Computed values

GGA-PBEsol run on Rb₂AuF (R3̄m, No. 166) finished: hole eff. mass (directional harmonic avg.) = 1.888 m₀, Voigt–Reuss–Hill shear modulus = 7.61 GPa, polycrystalline Young's modulus (Hill) = 19.99 GPa, C11 = 23.80 GPa, C12 = 11.65 GPa
DFT-LDA run on PbB₂HfO₆ (R3̄, No. 148) finished: hole eff. mass (directional harmonic avg.) = 1.488 m₀
GGA-PBEsol run on NaLi₂TaO₄ (C2/m, No. 12) (remark: doubtful) finished: hole eff. mass (directional harmonic avg.) = 1.207 m₀
GGA-PBEsol run on SrLaAuSTe₂ (Cmcm, No. 63) finished: hole eff. mass (directional harmonic avg.) = 0.268 m₀, Voigt–Reuss–Hill shear modulus = 27.75 GPa, polycrystalline Young's modulus (Hill) = 70.18 GPa, νH = 0.265, longitudinal wave velocity of the polycrystalline aggregate = 3.507 km s⁻¹
GGA-PBEsol run on IrSiS (P2₁/c, No. 14) finished: hole eff. mass (directional harmonic avg.) = 0.445 m₀, Voigt–Reuss–Hill shear modulus = 100.3 GPa, polycrystalline Young's modulus (Hill) = 252.9 GPa, νH = 0.261, longitudinal wave velocity of the polycrystalline aggregate = 5.887 km s⁻¹
SOGGA run on YNbO₄ (I4₁/amd, No. 141) finished: hole eff. mass (directional harmonic avg.) = 1.500 m₀
GGA-PBEsol run on MgPb₄Se₅ (Immm, No. 71) (remark: doubtful) finished: hole eff. mass (directional harmonic avg.) = 0.264 m₀
GGA-PBEsol run on Cd₄HgS₅ (I4̄, No. 82) finished: hole eff. mass (directional harmonic avg.) = 0.213 m₀, Voigt–Reuss–Hill shear modulus = 17.30 GPa, polycrystalline Young's modulus (Hill) = 47.42 GPa, C11 = 79.69 GPa, C12 = 48.97 GPa
r2SCAN+D3(BJ)-ATM run on In2GaAl2As5 (R3m) finished: hole eff. mass (directional harmonic avg.) = 0.152 m₀
r2SCAN+SOC run on CsKH2S2 (Pm) finished: hole eff. mass (directional harmonic avg.) = 1.088 m₀
rev-vdW-DF2 run on Al5PAs2Sb2 (R3m) finished: hole eff. mass (directional harmonic avg.) = 0.237 m₀
GGA-PBEsol run on Au₄SnSiS₆ (Cm, No. 8) finished: hole eff. mass (directional harmonic avg.) = 0.644 m₀, Voigt–Reuss–Hill shear modulus = 6.59 GPa, polycrystalline Young's modulus (Hill) = 16.81 GPa, νH = 0.275, longitudinal wave velocity of the polycrystalline aggregate = 1.826 km s⁻¹
GGA-PBEsol run on K₂AlInO₄ (P2/m, No. 10) (remark: doubtful) finished: hole eff. mass (directional harmonic avg.) = 1.418 m₀
GGA-PBEsol run on Mg₂PbSnS₄ (P2/m, No. 10) finished: hole eff. mass (directional harmonic avg.) = 0.320 m₀, Voigt–Reuss–Hill shear modulus = 35.17 GPa, polycrystalline Young's modulus (Hill) = 90.09 GPa, νH = 0.281, longitudinal wave velocity of the polycrystalline aggregate = 4.840 km s⁻¹
r2SCAN+D3(BJ)-ATM run on CdAl₄P₄Se (R3m, No. 160) finished: hole eff. mass (directional harmonic avg.) = 0.477 m₀
TASK run on Hf₂H₄SeS₃ (Cm, No. 8) (remark: doubtful) finished: hole eff. mass (directional harmonic avg.) = 0.409 m₀
r²SCAN run on SrSn₂Br₅Cl (Cm, No. 8) (remark: doubtful) finished: hole eff. mass (directional harmonic avg.) = 1.793 m₀
N12 run on SnPb₂O₆ (C2/m, No. 12) (remark: doubtful: the gap is so narrow that the bands may be inverted) finished: hole eff. mass (directional harmonic avg.) = 2.477 m₀
r²SCAN run on MgCdZnO₃ (R3m, No. 160) (remark: doubtful) finished: hole eff. mass (directional harmonic avg.) = 0.828 m₀
r²SCAN run on Sr₂MnTeO₆ (I4/m, No. 87) (remark: not the ground state; doubtful) finished: hole eff. mass (directional harmonic avg.) = 1.003 m₀
HSE run on AgSbF₆ (R3̄, No. 148) (remark: doubtful) finished: hole eff. mass (directional harmonic avg.) = 3.777 m₀
optB86b-vdW run on NaLiBe₂Sb₂ (P3̄m1, No. 164) finished: hole eff. mass (directional harmonic avg.) = 0.299 m₀
r²SCAN run on Pb₂Cd₂S₃Te (R3m, No. 160) finished: hole eff. mass (directional harmonic avg.) = 0.954 m₀
GGA-PBEsol run on Pt₄Ge₄TeS₃ (R3, No. 146) finished: hole eff. mass (directional harmonic avg.) = 0.285 m₀, Voigt–Reuss–Hill shear modulus = 76.31 GPa, polycrystalline Young's modulus (Hill) = 194.4 GPa, maximum zone-centre vibrational frequency of the computational cell = 320.7 cm⁻¹, ΔH_mix relative to PtGeTe (P213) and PtGeS (P213) = 52.14 meV per atom, νH = 0.274